Calculated properties

With r2SCAN meta-GGA, we obtain for tetragonal SrMg4 (I4/mmm) a net spin moment of 0.00 μB per atom.
With r2SCAN meta-GGA, we obtain for orthorhombic Sr4CdGe3 (Pmm2) a formation energy of -0.61 eV atom⁻¹.
With r2SCAN meta-GGA, we obtain for tetragonal Pt5SnSi (P4/mmm) an electron-phonon resistivity at 300 K of 17.9 μΩ·cm.
Calculations on tetragonal ThSbTe (P4/nmm) with r2SCAN meta-GGA yield a hyperbolic bandwidth of 0.82 eV, a CIELAB chroma of 8, a perceptual lightness L* of 66, a CIELAB red–green component of -1, a CIELAB yellow-blue coordinate b* of -8 and a minimum plasma energy over polarizations of 0.92 eV.
With r2SCAN meta-GGA, we obtain for monoclinic calcium magnesium diphosphate (C2) a formation energy of -2.88 eV atom⁻¹.
Calculations on rhombohedral Ca2SbI (R-3m) with r²SCAN+rVV10, harmonic yield a highest frequency in the r²SCAN phonon dispersion of 226 cm-1, a largest imaginary phonon frequency (r2SCAN, given as negative, 0 if none) of 0 cm-1, a lowest Γ-point optical phonon frequency (r2SCAN, negative if imaginary) of 54 cm-1, a mean vibration frequency of antimony atoms with the r²SCAN meta-GGA of 104 cm-1, an RMS displacement of Sb along one axis at 0 K (r2SCAN) of 0.042 Å and a mean force constant of Sb (r2SCAN) of 100 N/m.
With r2SCAN meta-GGA, we obtain for rhombohedral PtSbSe (R3) a ρ of 10.08 g/cm3, a decomposition energy (negative if stable) of 31 meV/atom, an E_coh of 4.05 eV atom⁻¹ and an electronic DOS g(EF) of 0.52 per eV per atom.
With r²SCAN, for the best-conducting or the mean polarisation, we obtain for BaBeBP2 (Pmc21) an Epl of the lowest plasmon mode (best-conducting or average polarization) of 1.43 eV.
With at 0 K, r²SCAN+rVV10, we obtain for monoclinic MoO3·2H2O (P21) a largest component of the clamped Pockels tensor of 27.64 pm/V, a maximum n³r (clamped) of 174.0 pm/V and a clamped n³r/ε in the optimal direction (ε parallel to the applied field) of 6.98 pm/V.
Calculations on ilmenite-type lithium metaarsenate with a calculation of effective masses (r²SCAN on HSE06's structure, without spin-orbit coupling) yield an avg. mh* of 4.96 m0, a m*_DOS,e of 0.56 m0, an effective electron mass mn* in the direction of lowest mass of 0.49 m0, an effective electron mass mn* in the direction of largest mass of 0.80 m0, a splitting between the lowest and next conduction bands at the conduction band minimum of 2.07 eV and a m*_DOS,h of 16.17 m0.
With r2SCAN meta-GGA, we obtain for tetragonal HfAu2 (I4/mmm) a cell volume per atom of 18.4 Å^3/atom.
Calculations on rhombohedral Na4H2Cl (R-3m) with r²SCAN+rVV10 yield a ρ of 1.55 g/cm3, a decomposition energy (negative if stable) of 73 meV/atom, an E_coh of 2.21 eV atom⁻¹ and an electronic DOS g(EF) of 0.08 per eV per atom.